First-principles data

At the ωB97X-D3(BJ) level, gaseous Mo(O)H2⁻ (doublet, anion of: dihydridooxomolybdenum) (remark: a ground state's spin is unsure) shows a Hirshfeld charge on Mo of -0.02 e, a Hirshfeld charge on O of -0.46 e, a Hirshfeld charge on each H atom of -0.26 e, a Hirshfeld atomic spin population of molybdenum of 1.00, a Hirshfeld atomic spin population of oxygen of -0.03 and a Hirshfeld spin population on each H atom of 0.01.